Calculated properties

We ran LAK on Ag (biaxially strained by -1.5% in the (111) plane) and found that its resistivity–mean free path product in the basal plane is 8.900 10⁻¹⁶ Ω m², its ρ × λ parallel to the c axis is 9.224 10⁻¹⁶ Ω m² and its avg. in-plane stress (+ = tension) is -2.283 GPa.
When alpha-Sr2VO4 in I4/mmm (+2.4% biaxial strain in the (100) plane) is calculated with MACE-MPA-0 (machine-learned potential), the E_strained − E_unstrained is 8.618 meV atom⁻¹ and the avg. in-plane stress (+ = tension) is 4.157 GPa.
When tetragonal BaCoCu2O4 in P4/mmm is calculated with PBEsol (remark: without LO-TO splitting), the highest Γ-point phonon frequency is 581 cm^-1.
We ran r2SCAN on cubic La2InCu in Fm-3m and found that its mean atomic volume is 28.4 Å³/atom.
When tetragonal CoFePt2 in I-4m2 is calculated with TM (remark: not the ground state), the total magnetic moment per atom is 0.33 μB per atom.
When monoclinic AsNO in Cc is calculated with PET-OMAD-S+D3(BJ) (machine-learned potential), the mean atomic volume is 14.7 Å³/atom.
When PbSi3C3Sn in Pm is calculated with LDA (remark: doubtful: it includes the strain energy of another functional's geometry), the E_f is 0.53 eV per atom.
We ran r2SCAN on monoclinic NiAu3 in C2/m and found that its theoretical band gap is 0.00 eV.
When triclinic CuAgCdSnSSe3 in P1 is calculated with PBEsol, the bulk modulus K is 60 GPa.
We ran r2SCAN on CuAu-I-type PtMn (biaxially strained by +1.5% in the (110) plane) and found that its strain perpendicular to the (110) plane is -1.558 %.
When hexagonal diamond Si (biaxially strained by +1% in the (11-20) plane) is calculated with PET-OMAD-S (machine-learned potential), the E_strained − E_unstrained is 2.352 meV atom⁻¹ and the avg. in-plane stress (+ = tension) is 1.842 GPa.
When Ta10AgAu in C2/m is calculated with HSE06, the E_f is 0.07 eV per atom.
We ran PBEsol+D3(BJ) on cubic SrCl2 (remark: without LO-TO splitting) and found that its highest Γ-point phonon frequency is 191 cm^-1.
When monoclinic SnGe2S6 in C2/c (cell parameters taken from SnGe2Se6) is calculated with PBEsol (remark: without LO-TO splitting), the highest Γ-point phonon frequency is 391 cm^-1.
When trigonal YInGa2N4 in P3m1 is calculated with DD-PBE0, the theoretical band gap is 1.84 eV.
When cubic LaYCuZn in F-43m is calculated with PET-OMat-S (machine-learned potential), the softest optical mode frequency at q = 0 (negative if unstable) is 74.60 cm^-1.